Calculated properties

r2SCAN+rVV10 run on K3RbAg2Bi2 (Pm, #6) (remark: doubtful: it includes the strain energy of another functional's geometry) finished: formation energy = -0.4 eV/atom
PET-OMAD-S (machine-learned potential) run on Cd4SSe2Te (Pmm2, #25) (remark: without LO-TO splitting) finished: highest zone-center phonon frequency = 248 cm-1
HSE06 run on BaScSn (P4/nmm, #129) finished: elastic constant C33 = 39.10 GPa, elastic constant C44 = 15.30 GPa, Poisson's ratio (Hill average) = 0.286, longitudinal speed of sound in a polycrystal = 3.420 km/s, transverse speed of sound in a polycrystal = 1.871 km/s, elastic Debye temperature = 191.3 K
r2SCAN run on ScGaO3 (P63/mmc) finished: theoretical smallest direct gap = 3.694 eV
r2SCAN run on YMoN3 (Pmc2_1, #26) finished: volume = 13 Å³/atom
r2SCAN run on Mg3PCl3 (Pm, #6) finished: static dielectric constant = 6
LDA run on Ba2TlTaO6 (Fm-3m) (remark: doubtful: it includes the strain energy of another functional's geometry) finished: formation energy = -2.8 eV/atom
HSE06 run on VMoN (P4/nmm, #129), cell parameters taken from TaMoN finished: theoretical band gap = 0.0 eV
HSE12 run on YTaC2 (R-3m, #166) finished: density of states within about 0.2 eV of the Fermi level = 0.101 states/eV per atom
r2SCAN run on Rb2Ag2TiSe4 (C222, #21) (remark: without LO-TO splitting) finished: highest zone-center phonon frequency = 325 cm-1
HSE06 run on MnFeGa2 (Fm-3m, #225) finished: net magnetic moment = 1.6 μB/atom
BLYP run on Cr2FeAl (Pmmm), +2.4% biaxial strain in the (001) plane (remark: doubtful: the cells may be in different spin or electronic states, so their differences needn't come from the stated change) finished: energy relative to the unstrained cell = -22.10 meV/atom, mean in-plane stress, positive in tension = 3.724 GPa
HSE06 run on TiAgZn2 (Fm-3m), on the lattice of ZrAgZn2 finished: density of states within about 0.2 eV of the Fermi level = 0.502 states/eV per atom, mean Fermi velocity = 4.584 10⁵ m/s
TASK run on SrSb2Sc2O7 (R32, #155) finished: theoretical band gap = 4.8 eV
GFN1-xTB (tight binding) run on Ti3NbC2N2 (Cmmm, #65) (remark: without LO-TO splitting) finished: highest zone-center phonon frequency = 646 cm-1
ωB97X run on FrYSe2 (R-3m), -0.8% uniaxial strain along [11-20] finished: theoretical band gap = 7.0 eV
MACE-MPA-0 (machine-learned potential) run on AgHf2Ti (P4/mmm, #123) finished: formation energy = 0.0 eV/atom
HSE06 run on MoSiGe (P3_212, #153), external pressure of 6 GPa (remark: without LO-TO splitting) finished: highest zone-center phonon frequency = 384 cm-1
WC run on CaMg2Pt3 (P4/mmm, #123), cell parameters taken from CaMg2Au3 finished: density of states within about 0.2 eV of the Fermi level = 0.414 states/eV per atom
PET-OMat-S (machine-learned potential) run on Cu2NiSiO4 (P2/m, #10) finished: lowest optical phonon at the zone centre (negative if imaginary) = 83.04 cm⁻¹
r2SCAN run on InGa2P2Sb (Imm2, #44) finished: formation energy = -0.3 eV/atom
r2SCAN run on In2AlAs2Sb (I-4m2, #119), external pressure of 3 GPa finished: lowest optical phonon at the zone centre (negative if imaginary) = 39.51 cm⁻¹, mean lattice thermal conductivity at 300 K = 10.23 W/(m K), lattice thermal conductivity across the c axis at 300 K = 12.07 W/(m K), mean lattice thermal conductivity at 300 K with a single isotope of each element = 10.26 W/(m K)
MS0 run on AlB2P2Sb (P3m1) finished: mean electron effective mass = 0.36 m_e
HSE06 run on Ga2Al2PBi3 (R3m, #160), cell parameters taken from Ga2Al2PSb3 finished: theoretical band gap = 0.0 eV